{"compound": "VCo₂Ga₃", "space_group": "P4/mmm", "method": "DFT-r2SCAN", "width of the energy range where the principal components of Re ε differ in sign [eV]": 0.00, "⟨ε2^inter⟩ (800–2500 nm)": 36}